Calculated properties

We ran HSE06 on intermetallic CrPt₂ (No. 8) (on the lattice of CrIr2) and found that its density of states within about 0.2 eV of the Fermi level is 0.496 states/eV per atom, its spin polarisation near the Fermi level is 20.77 % and its largest spin moment on one atom is 3.434 μB. We ran TPSS on Ba2Pt2Au2BiAsSn2 (Pm) (remark: doubtful) and found that its density of states within about 0.2 eV of the Fermi level is 0.324 states/eV per atom. We ran r2SCAN on indium carbide (In₄C₃) (No. 166) (+4.5% uniaxial strain along [11-20], other dimensions held) and found that its density of states within about 0.2 eV of the Fermi level is 0.031 states/eV per atom, its energy relative to the unstrained cell is 19.87 meV/atom and its uniaxial stress, positive in tension is 8.092 GPa. We ran PBEsol on hexagonal Ti₃Sn (+0.75% uniaxial strain along [0001]) (remark: doubtful: the average over energy may be far from the value at the Fermi level itself, and can even change the other way) and found that its density of states within about 0.2 eV of the Fermi level is 1.078 states/eV per atom.